Calculated properties

Calculations on a surface Zr atom (bonded to 6 O, and to N of the adsorbate; 0.8 Å below the adsorbate-free surface's top heavy atom; one of 2 alike) beside intact adsorbed Hf(NEtMe)4 on pristine (1̄11) facet of m-ZrO₂ (adsorbed at an areal density of 0.75/nm²) with r²SCAN on r²SCAN+rVV10 geometries yield an initial-state Bader charge of Zr (no core hole) of 2.62 e, a Zr Bader charge (core-hole state, incl. hole charge) of 2.64 e and a range (max − min) of Zr 3d5/2 shifts over like atoms in the initial-state approximation of 0.18 eV.
Calculations on Zr on Si's site at the quadruple Shockley stacking fault (4,4) on (0001) in SiC (space group P6₃mc) (4H polytype, Zhdanov notation read towards the Si face, charge state 0) with r²SCAN (VASP) yield a Q_Bader(Zr), site nearest the fault plane of 2.0 e, a minimum Zr–C separation for the site nearest the fault plane of 2.106 angstrom, an off-center displacement of Zr at the site closest to the fault plane of 0.00 angstrom, a net atomic charge of Zr from Bader analysis, far from the fault of 2.0 e, a d_min(Zr–C) far from the fault of 2.108 angstrom and a Zr off-site displacement (far from the fault plane) of 0.07 angstrom.
Calculations on a Zr atom (bonded to 4 N, and to 2 O of the surface) of intact adsorbed Zr(NMe2)4 on Mo(110) with half a monolayer of O adsorbed at three-fold hollows in a (2×1) pattern (adsorbed at an areal density of 0.89/nm²) with r²SCAN on r²SCAN+rVV10 geometries (remark: partly dissociated, with a bond stretched by over 18%) yield an initial-state Bader charge of Zr (no core hole) of 2.44 e, a Zr Bader charge (core-hole state, incl. hole charge) of 2.22 e and a number of electrons gained by the adsorbate on core-hole formation from Bader analysis, which overestimates the charge transfer of 0.89.
With r²SCAN, we obtain for Zn on Hf's site in HfZrO4 (space group Pc) (polar orthorhombic phase, Hf and Zr in alternate (001) planes, charge -2, atom: Zr with 7 O at 1.98 to 2.27 Å, 3.5 Å from the defect) a ground-state partial charge on zirconium from Bader analysis of 2.65 e and a Bader charge difference Δq of Zr (defective minus pristine crystal) of -0.03 e.
With r²SCAN, we obtain for a vacancy of O next to a vacancy of Si in ZrSiO4 (space group I41/amd) (charge -2) a Bader partial charge q on one zirconium atom lying 3.3 Å from the defect center of 2.72 e, a Bader partial charge q on one silicon atom lying 3.4 Å from the defect center of 3.18 e, a Bader partial charge q on one oxygen atom lying 3.5 Å from the defect center of -1.49 e, a mean Bader charge per atom for 2 O atoms lying 3.7 Å from the defect center of -1.49 e, a mean Bader charge per atom for 2 Zr atoms lying 3.8 Å from the defect center of 2.67 e and a Bader partial charge q on one oxygen atom lying 4.1 Å from the defect center of -1.49 e.
Calculations on one Zr atom on free-standing graphene with a four-atom hole (one C and its three neighbours) whose 6 rim atoms each carry one H (where it lands) with r²SCAN+rVV10 yield a Bader effective charge of Zr, positive for electron loss of 1.36 e, a Zr magnetic moment (Hirshfeld) of 1.50 Bohr magnetons, a net magnetic moment (spin) of 2 Bohr magnetons, a d_min(Zr–H) of 2.23 angstrom and a d_min(Zr–C) of 2.32 angstrom.
Calculations on a Zr atom (in a molecule with no bond to the surface; bonded to 4 N) of intact adsorbed Zr(NEtMe)4 on amorphous SiO₂ with 4.1 Si-CH₃ groups/nm² (adsorbed at an areal density of 0.69/nm²) with r²SCAN on r²SCAN+rVV10 geometries (remark: one small patch, and a learned potential made the glass) yield an initial-state Bader charge of Zr (no core hole) of 2.33 e, a Zr Bader charge (core-hole state, incl. hole charge) of 2.23 e and a number of electrons gained by the adsorbate on core-hole formation from Bader analysis, which overestimates the charge transfer of 0.05.
With r²SCAN, we obtain for a Zr atom (bonded to 7 O at 2.08 to 2.29 Å; 5.1 Å into the orthorhombic Hf0.5Zr0.5O2 from the electrode's outer plane that the polarization points towards) in a stack of orthorhombic Hf₀.₅Zr₀.₅O₂ film between (001)-oriented tungsten electrodes (remark: one small model of the interface) a ground-state atoms-in-molecules (AIM) charge on Zr of 2.69 e.
With r²SCAN+rVV10, we obtain for one Zr atom on free-standing pristine monolayer 1H-MoTe2 (where it lands) a Bader effective charge of Zr, positive for electron loss of 0.97 e, a Zr magnetic moment (Hirshfeld) of 1.98 Bohr magnetons, a net magnetic moment (spin) of 4 Bohr magnetons, a d_min(Zr–Te) of 2.77 angstrom and a d_min(Zr–Mo) of 3.47 angstrom.
Calculations on one Zr atom on free-standing single-layer h-BN with a one-ring hole of six atoms, mono-H-terminated at its 6 rim atoms (at the site where it adsorbs) with r²SCAN+rVV10 yield a Bader effective charge of Zr, positive for electron loss of 1.08 e, a Zr magnetic moment (Hirshfeld) of 1.41 Bohr magnetons, a net magnetic moment (spin) of 2 Bohr magnetons, a d_min(Zr–H) of 1.92 angstrom and a d_min(Zr–B) of 2.31 angstrom.
With r²SCAN+rVV10, we obtain for one Zr atom on a substrate-free 1H-WS₂ single layer with an isolated S vacancy in the upper atomic plane of S (adsorption site on approach from below) a Bader effective charge of Zr, positive for electron loss of 1.37 e, a Zr magnetic moment (Hirshfeld) of 1.56 Bohr magnetons, a net magnetic moment (spin) of 2 Bohr magnetons, a d_min(Zr–S) of 2.44 angstrom and a d_min(Zr–W) of 3.19 angstrom.